First-principles data

Task: estimate the LDA result for Mg<sub>2</sub>HgZn<sub>2</sub>Te<sub>5</sub> (R3m).
Answer: formation energy per atom -0.42 eV/atom

Q: What does HSE06 give for Sc<sub>3</sub>SbBi<sub>2</sub> (P-3m1)?
A: The formation energy per atom is -0.96 eV/atom.

Q: What does optB88-vdW give for Ru<sub>2</sub>CoAl<sub>3</sub> (P4/mmm)?
A: The formation energy per atom is -0.63 eV/atom.

Q: What does PET-MAD-S 1.6 (machine-learned potential) give for In4AlAsSb4 (R3m)?
A: The formation energy per atom is -0.24 eV/atom.

Q: What does PET-OMAD-S (machine-learned potential) give for GaAl<sub>3</sub>N<sub>4</sub> (Pmn2<sub>1</sub>)?
A: The formation energy per atom is -1.27 eV/atom.

Task: estimate the PET-OMat-S (machine-learned potential) result for Pb<sub>4</sub>GeSn<sub>3</sub> (P-43m).
Answer: formation energy per atom 0.19 eV/atom

Q: What does r²SCAN+D3(BJ)-ATM+SOC give for NaLi<sub>2</sub>Ag<sub>3</sub>C<sub>6</sub> (R32)?
A: The formation energy per atom is 0.34 eV/atom.

Task: estimate the r²SCAN result for Mg<sub>2</sub>SiTe<sub>3</sub>Se (Cm).
Answer: formation energy per atom -0.72 eV/atom

Task: estimate the PBEsol result for Pb<sub>6</sub>SSe<sub>5</sub> (C2/m).
Answer: formation energy per atom -0.54 eV/atom

Q: What does OFR2 give for NbWPt<sub>2</sub> (Pmmm)?
A: The formation energy per atom is -0.43 eV/atom.

Task: estimate the WC result for V2Ru (P-3m1).
Answer: formation energy per atom -0.30 eV/atom

Q: What does HSE06 give for Zr<sub>2</sub>CSi (Pmn2<sub>1</sub>) (remark: doubtful: it includes the strain energy of another functional's geometry)?
A: The formation energy per atom is -0.54 eV/atom.

Task: estimate the r²SCAN result for NbVC (P2<sub>1</sub>/m).
Answer: formation energy per atom -0.54 eV/atom

Q: What does r²SCAN+D3(BJ) give for SnZr<sub>2</sub>S<sub>3</sub>Se<sub>3</sub> (P3m1)?
A: The formation energy per atom is -1.32 eV/atom.

Task: estimate the HSE06 result for Hf3NbN4 (P-6m2).
Answer: formation energy per atom -1.59 eV/atom

Q: What does AM05 give for Cr<sub>2</sub>WNi<sub>9</sub> (P-3m1) (remark: doubtful: it includes the strain energy of another functional's geometry)?
A: The formation energy per atom is 0.00 eV/atom.

Task: estimate the PBEsol result for Y<sub>2</sub>ZrO<sub>3</sub> (I4/mmm).
Answer: formation energy per atom -2.77 eV/atom

Task: estimate the TM result for Pd<sub>2</sub>CuAl (P4/mmm).
Answer: formation energy per atom -0.60 eV/atom

Q: What does PET-OMat-S (machine-learned potential) give for Ba<sub>2</sub>SeS<sub>2</sub> (C2/m)?
A: The formation energy per atom is -1.62 eV/atom.

Q: What does PET-MAD-S 1.6 (machine-learned potential) give for KRbLaBiSe<sub>4</sub> (P2/m)?
A: The formation energy per atom is -1.50 eV/atom.

Q: What does OFR2 give for ZrTiIr (Imma) (remark: doubtful: it includes the strain energy of another functional's geometry)?
A: The formation energy per atom is -0.80 eV/atom.

Task: estimate the GAM result for ZrV<sub>3</sub>B<sub>4</sub> (Pmm2) (remark: doubtful: it includes the strain energy of another functional's geometry).
Answer: formation energy per atom -0.84 eV/atom

Q: What does LDA give for La<sub>2</sub>Y<sub>2</sub>Ge<sub>2</sub>O (I4/mmm)?
A: The formation energy per atom is -1.57 eV/atom.

Q: What does PET-OMat-S (machine-learned potential) give for MgPd2Ga (Cmcm)?
A: The formation energy per atom is -0.70 eV/atom.